SnSi4C3Ge2 (11-20) [P3m1, No. 156] (6.9 Å film) was studied in PW91, where its work function equals 4.3 eV.
Within DFT (PBE), Cu3Au-type Zn3Ti (111) (11.1 Å film) is found to have a work function of 3.9 eV.
Within optB86b-vdW, CoMn (110) [Pm-3m, No. 221] (4.0 Å film) is found to have a work function of 4.9 eV.
A thin film exposing the (100) face of Ni2GeSi (about 9 Å thick, with Pt for the outermost Ge) was studied in DFT (PBE), where its work function equals 5.0 eV.